ordered Hf0.5Zr2.5N2 (space group #12)
functional: r2SCAN meta-GGA
formation enthalpy: -1.56 eV atom⁻¹

FeCo2Ge2 (space group #51)
functional: r2SCAN meta-GGA
formation enthalpy: -0.05 eV atom⁻¹

Ba5Gd8Co4O21 (space group #87)
functional: r²SCAN+U
formation enthalpy: -3.07 eV atom⁻¹

Mg2Al3TiS8 (space group R-3m)
functional: r2SCAN meta-GGA
formation enthalpy: -1.42 eV atom⁻¹

Ti8PdAu3 (space group P4/mmm)
functional: r2SCAN meta-GGA
formation enthalpy: -0.39 eV atom⁻¹

Ca2PdF6 (space group P42/mnm)
functional: r2SCAN meta-GGA
formation enthalpy: -3.23 eV atom⁻¹

MgGaAlSe4 (space group I-4)
functional: r²SCAN+rVV10
formation enthalpy: -1.04 eV atom⁻¹

Ni2RhCu (space group Pmmm)
functional: r2SCAN meta-GGA
formation enthalpy: 0.05 eV atom⁻¹

Cs5HI4 (space group #79)
functional: r²SCAN+rVV10
formation enthalpy: -1.44 eV atom⁻¹

Cs2TcH9 (space group #189)
functional: r2SCAN meta-GGA
formation enthalpy: -0.28 eV atom⁻¹

MnFeGa (space group I4mm)
functional: r2SCAN meta-GGA
formation enthalpy: -0.07 eV atom⁻¹

BaGa2Sb2 (space group #166)
functional: r²SCAN+rVV10
formation enthalpy: -0.60 eV atom⁻¹